Calculated properties

Crystal; System; Functional; Remark; Height of the crossing point above the initial-state minimum in the configuration coordinate diagram, electron capture at q = +2 [eV]
rock-salt magnesium oxide; Sn substituting for Mg (Sn_Mg), net spin 0 μB at charge +2 and 1 μB at charge +1; HISS; "one charge is never the lowest (negative U); from an extrapolated curve; such barriers missed their lab check, and real ones can be far lower"; 0.07